Sc2Rh5AlB2 (space group P4/mbm, No. 127), neutral missing Sc atom, 40-site supercell, all Δμ = 0 relative to the elemental phases / PBEsol / E_form: 4.18 eV
Ge7Si5C2 (space group R3m, No. 160), neutral missing Si atom (next to 4 Ge), 42-site supercell, all Δμ = 0 relative to the elemental phases / HSE06 (remark: doubtful: it includes the strain energy of another functional's geometry) / E_form: 1.69 eV
Zr3V2C5 (space group C2/m, No. 12), neutral missing Zr atom (site 2 of 2), 30-site supercell, all Δμ = 0 relative to the elemental phases / HSE06 (remark: doubtful: it includes the strain energy of another functional's geometry) / E_form: 6.96 eV
Rb2AgBr3Cl (space group Amm2), neutral Cl vacancy, 28-atom cell, from the pure elements / HSE06 (remark: doubtful: it includes the strain energy of another functional's geometry) / E_form: 0.62 eV
KBiSe2 (space group R3m, No. 160), neutral missing Se atom (site 1 of 2), 28-site supercell, all Δμ = 0 relative to the elemental phases / vdW-DF-cx (remark: doubtful: it includes the strain energy of another functional's geometry) / E_form: 2.21 eV
CaYAgAl (space group F-43m, No. 216), neutral missing Ag atom, 32-site supercell, all Δμ = 0 relative to the elemental phases / r2SCAN / E_form: 1.15 eV
ScNiNO (space group Pmmm, No. 47), neutral missing N atom, 32-site supercell, all Δμ = 0 relative to the elemental phases / vdW-DF2 (remark: doubtful: it includes the strain energy of another functional's geometry) / E_form: 1.49 eV
SnSi2Ge3 (space group P63mc), neutral Si-on-Ge antisite (next to 3 Si and 1 Sn), 36-atom cell, from the pure elements / TPSS (remark: doubtful: it includes the strain energy of another functional's geometry) / E_form: 0.06 eV
Sc3Rh4Ga (space group R-3m), neutral Ga vacancy, 32-atom cell, from the pure elements / optPBE-vdW (remark: doubtful: it includes the strain energy of another functional's geometry) / E_form: 2.56 eV
BaSr2Hf3O9 (space group P4/mmm), neutral Sr interstitial, 30-atom cell, from the pure elements / PBEsol / E_form: 6.51 eV
ZnIn5Te8 (space group C2), neutral Te vacancy (site 2 of 4), 28-atom cell, from the pure elements / PET-OMat-S (machine-learned potential) / E_form: 1.01 eV
Y2Au3Al4Sn (space group P-4m2), neutral Al-on-Y antisite, 40-atom cell, from the pure elements / PBEsol / E_form: 3.39 eV
Au5Ag4Zn4 (space group P-1, No. 2), neutral missing Zn atom, 26-site supercell, all Δμ = 0 relative to the elemental phases / LDA (remark: doubtful: it includes the strain energy of another functional's geometry) / E_form: 1.51 eV
Hg6ZnSe3Te4 (space group Cm), neutral Te vacancy (site 1 of 4), 42-atom cell, from the pure elements / PBEsol / E_form: 1.89 eV
YbSi3 (space group I4/mmm, No. 139), neutral interstitial H, 64-atom supercell, Yb-rich conditions / PBEsol / E_form: 0.72 eV
CsKIn2I4 (space group P2/m), neutral I vacancy (next to 1 Cs, 3 In and 2 K), 32-atom cell, from the pure elements / HSE06 / E_form: 2.93 eV
TiMo5Al2 (space group R-3m), neutral Al vacancy, 32-atom cell, from the pure elements / HSE06 (remark: doubtful: it includes the strain energy of another functional's geometry) / E_form: -0.38 eV
Be12Nb (space group I4/mmm), neutral Be-on-Nb antisite, 52-atom cell, Nb-rich / optB88-vdW (remark: doubtful: it includes the strain energy of another functional's geometry) / E_form: 3.22 eV
Ti2NbSn (space group P4/mmm, No. 123), neutral missing Nb atom, 32-site supercell, all Δμ = 0 relative to the elemental phases / PBEsol / E_form: 1.83 eV
Hf4SSe6Te (space group Cm, No. 8), neutral Te-on-Se antisite defect (site 4 of 6), 36-site supercell, all Δμ = 0 relative to the elemental phases / r2SCAN+D3(BJ) / E_form: 0.91 eV
Sc7As2Te2 (space group Imm2, No. 44), neutral interstitial Te, 33-site supercell, all Δμ = 0 relative to the elemental phases / PET-OMAD-S (machine-learned potential) / E_form: 0.21 eV
V5Pd7 (space group C2/m, No. 12), neutral Pd-on-vanadium antisite defect (next to 8 Pd and 4 V), 36-atom supercell, V-rich conditions / PBEsol / E_form: 0.25 eV
Ca4Pt3 (space group R-3m, No. 166), neutral interstitial Pt, 28-atom supercell, Pt-rich conditions / N12 (remark: doubtful: it includes the strain energy of another functional's geometry) / E_form: -1.25 eV
GaAlSe3, neutral Al-on-Ga antisite defect in a sheet, 30-site supercell, all Δμ = 0 relative to the elemental phases / r2SCAN / E_form: -0.75 eV
Sr2PdCu3Sn4 (space group P-4m2, No. 115), neutral missing Cu atom (4-fold site), 30-site supercell, all Δμ = 0 relative to the elemental phases / HSE06 (remark: doubtful: it includes the strain energy of another functional's geometry) / E_form: 0.62 eV
Y3SeS2 (space group P-3m1, No. 164), neutral missing Y atom (next to 6 S), 24-site supercell, all Δμ = 0 relative to the elemental phases / r2SCAN (remark: doubtful) / E_form: 1.08 eV
Sr2Au4Al3Ge (space group P-4m2, No. 115), neutral Al-on-Ge antisite defect, 40-site supercell, all Δμ = 0 relative to the elemental phases / r2SCAN / E_form: -0.69 eV
Ba2SnGe (space group P21/m, No. 11), neutral missing Ba atom (next to 8 Ba, 3 Ge and 4 Sn), 32-site supercell, all Δμ = 0 relative to the elemental phases / rev-vdW-DF2 (remark: doubtful: it includes the strain energy of another functional's geometry) / E_form: 2.25 eV
MnPt5P (space group P4/mmm, No. 123), neutral interstitial P, 28-site supercell, all Δμ = 0 relative to the elemental phases / AM05 (remark: doubtful: it includes the strain energy of another functional's geometry) / E_form: 1.22 eV
Sn2Ge2SSe7 (space group P3m1, No. 156), neutral S-on-Se antisite defect (site 4 of 7), 36-site supercell, all Δμ = 0 relative to the elemental phases / SevenNet-l3i5+D3(BJ) (machine-learned potential) / E_form: -0.28 eV
MgCo6GaC2 (space group Fm-3m, No. 225), neutral missing C atom, 40-site supercell, all Δμ = 0 relative to the elemental phases / N12 (remark: doubtful: it includes the strain energy of another functional's geometry) / E_form: 1.59 eV
Pd3Cu5 (space group Cmmm, No. 65), neutral missing Pd atom (next to 10 Cu and 2 Pd), 32-atom supercell, Cu-rich conditions / vdW-DF3-opt2 (remark: doubtful: it includes the strain energy of another functional's geometry) / E_form: 1.27 eV